Crystal & Space group & System & Functional & Remark & Net moment [μB/atom] \\
\hline
Co8Pt3 & C2/m & (100) surface, 3.9 Å film & GGA-PBEsol & - & 1.5 \\
CoPd2Ni5 & Immm & (001) face, 7.5 Å film & GGA-PBEsol & - & 0.7 \\
Ir3Co & Imm2 & (100) face, 8.1 Å film & vdW-DF-C09 & - & 0.4 \\
Fe2Co3Pd3 & P3m1 & - & HISS & - & 1.7 \\
Fe2Co3 & - & (0001)-oriented film, about 8 Å thick ({111} on the underlying cubic axes), with Pd for the outermost Co & optB88-vdW & - & 1.8 \\
TiPd3Zn2 & P4/mmm & - & DFT-LDA & - & 0.0 \\
FeCo3Ni8 & P-31m & - & HSEsol & - & 1.2 \\
PuSF & P4/nmm & - & r2SCAN meta-GGA & - & 1.7 \\
Cs2CdNiF6 & Fm-3m & - & PBEsol+U+SOC & not the ground state & 0.2 \\
Fe2PdNi2 & P4/mbm & (100) face, 10.1 Å film & GGA-PBEsol & - & 1.5 \\
EuAu2Ge2 & I4/mmm & (100) face, 6.6 Å film & HSE06 hybrid DFT & - & 1.4 \\
MnGe2 & I4/mcm & (101) face, 13.2 Å film & r2SCAN+rVV10 & - & 0.8 \\
NbCo2Te3 & P21/m & 2D slab, 1 layer & DFT-LDA & - & 0.3 \\
Zr3RuFe2 & P4/mmm & (101) face, 9.0 Å film & GGA-PBEsol & doubtful & 0.1 \\
FeSi & - & (110)-oriented film, about 14 Å thick, with Mn for the outermost Fe & rev-vdW-DF2 & - & 0.2 \\
Co3Si & I4/mmm & - & r2SCAN meta-GGA & - & 0.9 \\